Re4FeAlB2 (#187) by r²SCAN, by a search for non-collinear orders → net magnetic moment (non-collinear calculation) 0.00 μB per formula unit
Rb2GeIr3O12 (R-3m) by r²SCAN, by a search for non-collinear orders → net magnetic moment (non-collinear calculation) 0.00 μB per formula unit
Ba(O2)3 (#15) by r²SCAN, by a search for non-collinear orders → net magnetic moment (non-collinear calculation) 4.00 μB per formula unit
K2Ba4Sr2Cr2ZrTiRu4O24 (#12) by r²SCAN, by a search for non-collinear orders → net magnetic moment (non-collinear calculation) 3.29 μB per formula unit
MnFe (#166) by LDA, by a search for non-collinear orders → net magnetic moment (non-collinear calculation) 0.00 μB per formula unit
Cu3Cd2Mn3Tc8O24 (Pm-3) by r²SCAN+U, by a search for non-collinear orders → net magnetic moment (non-collinear calculation) 8.50 μB per formula unit
Ti2TaO6 (#12) by r²SCAN+U, by a search for non-collinear orders → net magnetic moment (non-collinear calculation) 0.00 μB per formula unit
Bi2NiTcO6 (#146) by r²SCAN+rVV10, by a search for non-collinear orders → net magnetic moment (non-collinear calculation) 1.00 μB per formula unit
Fe3AlN4 (#215) by r²SCAN, by a search for non-collinear orders → net magnetic moment (non-collinear calculation) 0.00 μB per formula unit
SrMn3O4 (P63mc) by r²SCAN+U, by a search for non-collinear orders → net magnetic moment (non-collinear calculation) 0.00 μB per formula unit
MnHfO3 (#185) by r²SCAN+U, by a search for non-collinear orders → net magnetic moment (non-collinear calculation) 0.00 μB per formula unit
Mn3GaN (#221) by r²SCAN, by a search for non-collinear orders → net magnetic moment (non-collinear calculation) 0.00 μB per formula unit
MnOs2O6 (P-31m) by r²SCAN+U, by a search for non-collinear orders → net magnetic moment (non-collinear calculation) 1.11 μB per formula unit